Computed values

Crystal & Symmetry & System & Functional & Remark & Result \\
\hline
MgK2SnS4 & P-42m & on the lattice of MgAg2SnS4 & LDA & - & effective mass of electrons 0.32 m_0 \\
Al1 Ca2 O6 Ta1 & Fm$\bar{3}$m, cubic & in the unit cell of Sr$_2$AlTaO$_6$ & WC & - & effective mass of electrons 0.79 m_0 \\
HfZr6In & Amm2 & +1.6% uniaxial strain along [001] & r2SCAN & - & computed band-gap energy 0.00 eV \\
Ag1 Au1 Cd1 S4 Si1 & I$\bar{4}$, tetragonal & - & r2SCAN & - & atomic volume 22.0 Å³/atom \\
TiSn2Te6 & R-3 & R3 order with 67% unlike pairs & rev-vdW-DF2 & doubtful: it relaxed to a cell whose proportions differ from the given one's by over 8% & atomic volume 30.4 Å³/atom \\
B12 Zr1 & Fm$\bar{3}$m, cubic & - & r2SCAN+rVV10 & - & density of states N(E) averaged over approximately E$_F$ ± 0.4 eV 0.096 states/eV per atom \\
Pu1 Te1 & Pm$\bar{3}$m, cubic & - & LDA & - & net magnetic moment μ 2.88 Bohr magnetons per atom \\
La1 N4 Sm3 & Pm$\bar{3}$m, cubic & - & PBEsol & - & a-axis lattice constant 5.050 Å; D$_{calc}$ 8.329 g/cm3; ⟨d$_{NN}$⟩ 2.525 Å; smallest first-neighbour distance of samarium 2.525 Å; maximum first-shell Sm–neighbour separation r$_{max}$ 2.525 Å \\